First-principles data

| compound | case | theory | remark | result |
|---|---|---|---|---|
| a-InGaZnO (In:Ga:Zn = 1:3:2) | metal with the most spin at an O vacancy (charge +1) | LAK on r2SCAN geometries | not checked against measurements; a learned potential made the glass; the isotropic part lacks core polarization; such forms are almost never the stable ones; some sites may ionize in a larger cell | mean isotropic ⁶⁹Ga hyperfine coupling constant over 26 sites where that is Ga 1693 MHz; isotropic ⁶⁹Ga hyperfine coupling, lowest of 26 sites where that is Ga 656 MHz; maximum Fermi contact coupling A_iso of ⁶⁹Ga over the 26 sites where that is Ga 3053 MHz; 1σ of the isotropic ⁶⁹Ga HFC over 26 sites where that metal is Ga 746 MHz |
| a-InGaZnO (In:Ga:Zn = 2:1:2) | Ga atom (neighbours O at 1.83, 1.86 and 1.96 Å; nearest metal Ga at 2.72 Å; 2.26 Å from the defect) with the most spin in its sphere at an O vacancy holding one H (charge 0; as H on metal; the missing O was bonded to 2 Ga and 1 Zn; nearest metals Ga at 1.7 Å, Zn at 1.9 Å, Ga at 2.3 Å, Zn at 3.0 Å and In at 3.4 Å) | LAK on r2SCAN geometries | not checked against measurements; a learned potential made the glass; it may ionize in a larger cell; the isotropic part lacks core polarization; this form is never the stable one in HSE06 | isotropic hyperfine parameter for ⁶⁹Ga 3253 MHz; principal value of A(⁶⁹Ga) with the smallest magnitude 3174 MHz; intermediate-magnitude principal value of the ⁶⁹Ga hyperfine tensor 3175 MHz; ⁶⁹Ga HFC tensor principal value of greatest magnitude 3409 MHz |
| amorphous Ga-Zn oxide (Ga:Zn = 2:1) | Ga atom (neighbours O at 1.89, 1.89, 1.99, 2.04 and 2.06 Å; nearest metal Ga at 2.82 Å; 2.1 Å from the defect) at an O vacancy with one H 3.0 Å away (charge 0; as H on metal; the missing O was bonded to 2 Ga and 2 Zn; the metals nearest to the vacant site are Ga at 1.9 Å, Zn at 2.1 Å, Ga at 2.1 Å, Zn at 3.2 Å and Ga at 3.2 Å) | LAK on r2SCAN geometries | not checked against measurements; a learned potential made the glass; the isotropic part lacks core polarization; this form is never the stable one in HSE06 | isotropic hyperfine parameter for ⁶⁹Ga 51.1 MHz; principal value of A(⁶⁹Ga) with the smallest magnitude 46.6 MHz; intermediate-magnitude principal value of the ⁶⁹Ga hyperfine tensor 47.2 MHz; ⁶⁹Ga HFC tensor principal value of greatest magnitude 59.6 MHz |
| amorphous In-Ga mixed oxide with a molar In-to-Ga ratio of 1:5 | Ga atom (neighbours O at 1.82, 1.90, 1.95 and 1.99 Å; nearest metal Ga at 2.90 Å; 2.13 Å from the defect) at an O vacancy holding one H (charge 0; as H on metal; the missing O was bonded to 3 Ga; nearest metals Ga at 1.8 Å, Ga at 2.1 Å, Ga at 2.1 Å, In at 3.2 Å and Ga at 3.4 Å) | LAK on r2SCAN geometries | not checked against measurements; a learned potential made the glass; it may ionize in a larger cell; the isotropic part lacks core polarization; this form is never the stable one in HSE06 | isotropic hyperfine parameter for ⁶⁹Ga 500 MHz; principal value of A(⁶⁹Ga) with the smallest magnitude 477 MHz; intermediate-magnitude principal value of the ⁶⁹Ga hyperfine tensor 481 MHz; ⁶⁹Ga HFC tensor principal value of greatest magnitude 542 MHz |
| a-InGaZnO₄ | Ga atom (neighbours O at 1.85, 1.85 and 1.88 Å; nearest metal Ga at 2.78 Å; 1.86 Å from the defect) with the most spin in its sphere at an O vacancy holding one H (charge 0; as H on metal; the missing O was bonded to 1 Ga and 2 Zn; nearest metals Zn at 1.8 Å, Ga at 1.9 Å, Zn at 2.0 Å, Zn at 2.7 Å and Zn at 3.3 Å) | LAK on r2SCAN geometries | not checked against measurements; a learned potential made the glass; it may ionize in a larger cell; the isotropic part lacks core polarization; this form is never the stable one in HSE06 | isotropic hyperfine parameter for ⁶⁹Ga 2579 MHz; principal value of A(⁶⁹Ga) with the smallest magnitude 2498 MHz; intermediate-magnitude principal value of the ⁶⁹Ga hyperfine tensor 2498 MHz; ⁶⁹Ga HFC tensor principal value of greatest magnitude 2740 MHz |
| amorphous Ga-Zn mixed oxide with a molar Ga-to-Zn ratio of 1:2 | Ga atom (neighbours O at 1.82, 1.88 and 1.88 Å; nearest metal Zn at 2.74 Å; 1.73 Å from the defect) with the most spin in its sphere at an O vacancy holding one H (charge 0; as H on metal; the missing O was bonded to 1 Ga and 2 Zn; nearest metals Zn at 1.2 Å, Ga at 1.7 Å, Zn at 2.5 Å, Zn at 3.3 Å and Ga at 3.4 Å) | r2SCAN | not checked against measurements; a learned potential made the glass; it may ionize in a larger cell; this method's Ga and In couplings were 30 to 70% too small in two measured radicals; the isotropic part lacks core polarization; this form is never the stable one in HSE06 | isotropic hyperfine parameter for ⁶⁹Ga 1812 MHz; principal value of A(⁶⁹Ga) with the smallest magnitude 1752 MHz; intermediate-magnitude principal value of the ⁶⁹Ga hyperfine tensor 1755 MHz; ⁶⁹Ga HFC tensor principal value of greatest magnitude 1928 MHz |
| a-InGaZnO (In:Ga:Zn = 2:3:1) | Ga atom (neighbours O at 1.84, 1.87, 1.88 and 1.88 Å; nearest metal Ga at 3.23 Å; 4.31 Å from the defect) at an O vacancy with one H 4.0 Å away (charge 0; as H on metal; the missing O was bonded to 2 In and 2 Ga; the metals nearest to the vacant site are In at 1.7 Å, Zn at 1.8 Å, Ga at 2.2 Å, Ga at 3.2 Å and Ga at 3.6 Å) | r2SCAN | not checked against measurements; a learned potential made the glass; it may ionize in a larger cell; this method's Ga and In couplings were 30 to 70% too small in two measured radicals; the isotropic part lacks core polarization; this form is never the stable one in HSE06 | isotropic hyperfine parameter for ⁶⁹Ga 115 MHz; principal value of A(⁶⁹Ga) with the smallest magnitude 112 MHz; intermediate-magnitude principal value of the ⁶⁹Ga hyperfine tensor 112 MHz; ⁶⁹Ga HFC tensor principal value of greatest magnitude 121 MHz |
| a-InGaZnO (In:Ga:Zn = 4:2:3) | Ga atom (neighbours O at 1.88 and 1.90 Å; H at 1.62 Å; nearest metal Zn at 3.07 Å; 1.62 Å from the defect) with the most spin in its sphere at an O vacancy with one H 2.8 Å away (charge 0; as H on metal; the missing O was bonded to 2 In and 1 Ga; the metals nearest to the vacant site are Ga at 1.8 Å, Ga at 2.3 Å, In at 2.4 Å, Zn at 2.5 Å and In at 2.9 Å) | r2SCAN | not checked against measurements; a learned potential made the glass; it may ionize in a larger cell; this method's Ga and In couplings were 30 to 70% too small in two measured radicals; the isotropic part lacks core polarization; this form is never the stable one in HSE06 | isotropic hyperfine parameter for ⁶⁹Ga 2463 MHz; principal value of A(⁶⁹Ga) with the smallest magnitude 2381 MHz; intermediate-magnitude principal value of the ⁶⁹Ga hyperfine tensor 2387 MHz; ⁶⁹Ga HFC tensor principal value of greatest magnitude 2620 MHz |
| amorphous Ga-Zn oxide (Ga:Zn = 5:1) | Ga atom (neighbours O at 1.82, 1.86 and 1.87 Å; nearest metal Ga at 3.13 Å; 1.76 Å from the defect) with the most spin in its sphere at an O vacancy with one H 2.3 Å away (charge 0; as H on metal; the missing O was bonded to 3 Ga; the metals nearest to the vacant site are Ga at 1.8 Å, Ga at 2.0 Å, Ga at 2.2 Å, Ga at 3.1 Å and Zn at 3.4 Å) | HSE06 on r2SCAN geometries | not checked against measurements; a learned potential made the glass; this method's Ga and In couplings were 30 to 70% too small in two measured radicals; the isotropic part lacks core polarization; this form is never the stable one in HSE06 | isotropic hyperfine parameter for ⁶⁹Ga 1977 MHz; principal value of A(⁶⁹Ga) with the smallest magnitude 1898 MHz; intermediate-magnitude principal value of the ⁶⁹Ga hyperfine tensor 1899 MHz; ⁶⁹Ga HFC tensor principal value of greatest magnitude 2133 MHz |
| amorphous In-Ga oxide (In:Ga = 1:1) | metal with the most spin at an O vacancy holding one H (charge 0; with one electron trapped on metals) | LAK on r2SCAN geometries | not checked against measurements; a learned potential made the glass; the isotropic part lacks core polarization; such forms are almost never the stable ones; most sites may ionize in a larger cell | mean isotropic ⁶⁹Ga hyperfine coupling constant over 5 sites where that is Ga 2526 MHz; isotropic ⁶⁹Ga hyperfine coupling, lowest of 5 sites where that is Ga 1527 MHz; maximum Fermi contact coupling A_iso of ⁶⁹Ga over the 5 sites where that is Ga 3784 MHz; 1σ of the isotropic ⁶⁹Ga HFC over 5 sites where that metal is Ga 891 MHz |
| a-Ga₂O₃ | Ga atom (neighbours O at 1.82, 1.85 and 1.93 Å; nearest metal Ga at 2.61 Å; 3.27 Å from the defect) with the most spin in its sphere at an O vacancy holding one H (charge 0; as H on metal; the missing O was bonded to 3 Ga; nearest metals Ga at 1.5 Å, Ga at 2.0 Å, Ga at 3.0 Å, Ga at 3.2 Å and Ga at 3.3 Å) | r2SCAN | not checked against measurements; a learned potential made the glass; this method's Ga and In couplings were 30 to 70% too small in two measured radicals; the isotropic part lacks core polarization; this form is never the stable one in HSE06 | isotropic hyperfine parameter for ⁶⁹Ga 2003 MHz; principal value of A(⁶⁹Ga) with the smallest magnitude 1937 MHz; intermediate-magnitude principal value of the ⁶⁹Ga hyperfine tensor 1940 MHz; ⁶⁹Ga HFC tensor principal value of greatest magnitude 2134 MHz |
| a-InGaZnO (In:Ga:Zn = 3:1:1) | Ga atom (neighbours O at 1.89, 1.95, 2.04, 2.05, 2.08 and 2.22 Å; nearest metal Ga at 2.89 Å; 6.03 Å from the defect) at an O vacancy holding one H (charge 0; as H on metal; the missing O was bonded to 2 In and 2 Zn; nearest metals Zn at 1.9 Å, In at 2.3 Å, In at 2.3 Å, Zn at 2.5 Å and Zn at 3.1 Å) | r2SCAN | not checked against measurements; a learned potential made the glass; it may ionize in a larger cell; this method's Ga and In couplings were 30 to 70% too small in two measured radicals; the isotropic part lacks core polarization; this form is never the stable one in HSE06 | isotropic hyperfine parameter for ⁶⁹Ga 159 MHz; principal value of A(⁶⁹Ga) with the smallest magnitude 156 MHz; intermediate-magnitude principal value of the ⁶⁹Ga hyperfine tensor 156 MHz; ⁶⁹Ga HFC tensor principal value of greatest magnitude 166 MHz |